Simulation summary

Compound, Space group, Functional, Volume [Å³/atom]
W3TaN4, Pm, r2SCAN+SOC, 12.0